Computed values

silicon in Fd3̄m, recoil event initiated on the silicon sublattice, single 14.3 eV recoil along [1 0.47 0.85] in a 144-atom cell at 0 K, 4-fold Si coordination, launched 16° from the vector to a bonded neighbour, initial line of flight passing 0.7 Å from the Si atom 2.3 Å ahead
functional: r2SCAN molecular dynamics
kinetic energy of the struck atom (at 3.43 fs): 13.28 eV
kinetic energy of the struck atom (at 5.83 fs): 10.98 eV
kinetic energy of the struck atom (at 8.54 fs): 6.98 eV
kinetic energy of the struck atom (at 12.15 fs): 2.73 eV
kinetic energy of the struck atom (at 17.55 fs): 1.81 eV
kinetic energy of the struck atom (at 25.17 fs): 1.64 eV